Computed values

1. Sr2PtBr (P2_1/m): r2SCAN+rVV10 NN Pt–Pt separation 2.89 Å, minimum strontium–platinum bond distance d_min 3.04 Å, minimum strontium–bromine bond distance d_min 3.30 Å